First-principles data

monolayer of WS2, one impact of a neutral 25 eV Ar atom, incident along the normal, on a line that passes 0.49 Å from S at the top and 1.42 Å from W 1.6 Å below the top, slab at 0 K, depths below the host's highest atom, negative above it | r2SCAN molecular dynamics (remark: one trajectory, not a mean) | depth of the projectile at t = 51.5 fs: -0.82 Å | depth of the projectile at t = 70.4 fs: -1.33 Å | depth of the projectile at t = 85.4 fs: -1.98 Å | depth of the projectile at t = 99 fs: -2.62 Å | depth of the projectile at t = 112.3 fs: -3.26 Å
non-crystalline SiO2 with 2.1 O–Si(CH3)3 and 2.1 OH per nm², one impact of a neutral 25 eV Ar atom, incident along the normal, aimed at a point 0.1 Å from the highest Si atom, on a line that passes 1.55 Å from H 1.8 Å above the top and 1.67 Å from H 1.9 Å above the top, slab at 0 K, depths below the host's highest atom, negative above it | r2SCAN molecular dynamics (remark: one trajectory, not a mean; a learned potential made the glass) | depth of the projectile at t = 1.2 fs: -4.37 Å | depth of the projectile at t = 7.1 fs: -3.72 Å | depth of the projectile at t = 13 fs: -3.07 Å | depth of the projectile at t = 19 fs: -2.44 Å | depth of the projectile at t = 26.7 fs: -1.74 Å | depth of the projectile at t = 31.1 fs: -1.45 Å